DFT results

Compound & System & Method & Remark & ¹¹⁵In NQCC (C_Q) [MHz] \\
\hline
InGaZnO₄ in a low-density amorphous state at 4.75 g/cm³ & In atom (bonded to 5 O; 3.48 Å from the defect) at interstitial H (charge -1; as H on metal; nearest metals In at 1.8 Å, Ga at 2.7 Å, Zn at 2.8 Å, Ga at 3.1 Å and In at 3.3 Å) & HSE06 on r2SCAN geometries & such values missed their lab check, which had only other elements; a learned potential made the glass; usually not the lowest form at this charge & 264 \\